Simulation summary

When the etch step (*O)Si(OH)3 + H2O(g) + H2O(g) → *OH + H2O(g) + Si(OH)4(g) (H2O breaking the last Si-O back bond, with a second H2O as the proton's relay; once the site has reacted with 2 H2O) on a-SiO₂ (1.4 free OH nm⁻²) (Si site with initial Si-O bond lengths of 1.62, 1.62, 1.63 and 1.64 Å, cleavage of the 1.64 Å bond, 1.45 nm² surface cell) is calculated with r2SCAN+rVV10 (remark: one patch of a glass that a learned potential made; one site of one small amorphous model; the surface is metastable, as it has a lower form), the highest occupied level of the slab (after the step, with any gaseous product gone, relative to vacuum) is -7.43 eV, the lowest unoccupied level of the slab (after the step, with any gaseous product gone, relative to vacuum) is -1.77 eV and the change in the cell's outward dipole (after the step, with any gaseous product gone, from the surface before the step) is 0.49 e Å.